First-principles data

When CaCr(PO4)2(100) surface in C2/m, monoclinic (outermost layer O, subsurface O) is calculated with r2SCAN, the energy of filled surface states above the top of the valence band is 0.21 eV and the isotropic surface stress f (tensile positive) is 0.6 N/m.